Calculated properties

- amorphous InGaZnO4 of low density (5.24 g/cm³), O atom (bonded to 3 In; 2.15 Å from the defect) at interstitial H (charge +1; as a hydroxyl; nearest metals Zn at 2.5 Å, Zn at 2.6 Å, Zn at 2.6 Å, In at 2.7 Å and In at 3.2 Å): DFT-r2SCAN (remark: such values missed their lab check; a learned potential made the glass; includes a lasting rearrangement of the glass) ¹⁷O NMR quadrupolar coupling parameter C_Q 3.76 MHz, EFG tensor asymmetry 0.27